formula, space group, theory, result
Hg3GaSn2F9, #2, r2SCAN with independent particles and HSE06's gap, electronic permittivity by independent particles 4.10; spread of the onset of absorption between polarisations 0.43 eV; limiting solar efficiency of a film 500 nm thick 7.6 %; absorption coefficient at 589 nm 0.00 per μm
ScNbB2, #38, r²SCAN, net magnetic moment 0.00 μB per atom